First-principles data

In2CO (space group P3m1); GGA-PBE; K_0 96 GPa